formula & method & remark & result \\
\hline
junction between Ge$_{0.78125}$Si$_{0.21875}$ and Ge$_{0.59375}$Si$_{0.40625}$, coherently strained to (001)-oriented Si$_{0.25}$Ge$_{0.75}$ & HSE06 + spin-orbit coupling & - & conduction band discontinuity ΔE$_c$ (positive if higher in Ge0.59375Si0.40625) -0.210 eV; valence band discontinuity ΔE$_v$ (positive if higher in Ge0.78125Si0.21875) 0.131 eV; computed band gap of Ge0.78125Si0.21875 0.938 eV; computed band gap of Ge0.59375Si0.40625 0.860 eV \\
junction between Cd$_{0.4375}$Mg$_{0.5625}$S$_{0.875}$Te$_{0.125}$ and Cd$_{0.25}$Mg$_{0.75}$S$_{0.6875}$Te$_{0.3125}$, coherently strained to (001)-oriented InP & HSE06 + spin-orbit coupling & - & conduction band discontinuity ΔE$_c$ (positive if higher in Cd$_{0.25}$Mg$_{0.75}$S$_{0.6875}$Te$_{0.3125}$) 0.348 eV; valence band discontinuity ΔE$_v$ (positive if higher in Cd$_{0.4375}$Mg$_{0.5625}$S$_{0.875}$Te$_{0.125}$) -0.501 eV; computed band gap of Cd$_{0.4375}$Mg$_{0.5625}$S$_{0.875}$Te$_{0.125}$ 2.539 eV; computed band gap of Cd$_{0.25}$Mg$_{0.75}$S$_{0.6875}$Te$_{0.3125}$ 2.387 eV \\
junction between Al$_{0.0625}$Ga$_{0.9375}$P$_{0.875}$Sb$_{0.125}$ and GaAs, coherently strained to (110)-oriented GaAs & HSE06 + spin-orbit coupling & - & conduction band discontinuity ΔE$_c$ (positive if higher in GaAs) -0.199 eV; valence band discontinuity ΔE$_v$ (positive if higher in Al$_{0.0625}$Ga$_{0.9375}$P$_{0.875}$Sb$_{0.125}$) -0.121 eV; computed band gap of Al$_{0.0625}$Ga$_{0.9375}$P$_{0.875}$Sb$_{0.125}$ 1.624 eV; computed band gap of GaAs 1.304 eV \\
junction between BaTiO$_3$ and AgSb$_{0.75}$Nb$_{0.25}$O$_3$, coherently strained to (001)-oriented SrTiO$_3$ & a dielectric-dependent hybrid + spin-orbit coupling & this method failed a lab check: barrier for electrons & conduction band discontinuity ΔE$_c$ (positive if higher in AgSb0.75Nb0.25O3) -0.677 eV \\
GaAs0.875Sb0.125/GaAs on Al0.8125Ga0.1875As(110) & HSE06 + spin-orbit coupling & - & conduction band discontinuity ΔE$_c$ (positive if higher in GaAs) 0.004 eV; valence band discontinuity ΔE$_v$ (positive if higher in GaAs$_{0.875}$Sb$_{0.125}$) 0.207 eV; computed band gap of GaAs$_{0.875}$Sb$_{0.125}$ 1.060 eV; computed band gap of GaAs 1.272 eV \\
junction between β-AlGaO$_3$ and β-Ga$_{1.75}$Al$_{0.25}$O$_3$, coherently strained to (010)-oriented β-Al$_{1.5}$In$_{0.25}$Ga$_{0.25}$O$_3$ & a dielectric-dependent hybrid + spin-orbit coupling & - & conduction band discontinuity ΔE$_c$ (positive if higher in β-Ga1.75Al0.25O3) -0.877 eV; computed band gap of β-AlGaO$_3$ 6.339 eV; computed band gap of β-Ga1.75Al0.25O3 5.416 eV \\
junction between β-Al0.25In0.25Ga1.5O3 and β-Ga1.5Al0.5O3, coherently strained to (001)-oriented β-Ga1.5Al0.5O3 & a dielectric-dependent hybrid + spin-orbit coupling & - & conduction band discontinuity ΔE$_c$ (positive if higher in β-Ga1.5Al0.5O3) 0.396 eV; computed band gap of β-Al$_{0.25}$In$_{0.25}$Ga$_{1.5}$O$_3$ 5.112 eV; computed band gap of β-Ga1.5Al0.5O3 5.547 eV \\
junction between Mg$_{0.8125}$Hg$_{0.1875}$S and ZnSe, coherently strained to (001)-oriented ZnSe & HSE06 + spin-orbit coupling & - & conduction band discontinuity ΔE$_c$ (positive if higher in ZnSe) 0.233 eV; valence band discontinuity ΔE$_v$ (positive if higher in Mg0.8125Hg0.1875S) -1.103 eV; computed band gap of Mg0.8125Hg0.1875S 3.194 eV; computed band gap of ZnSe 2.323 eV \\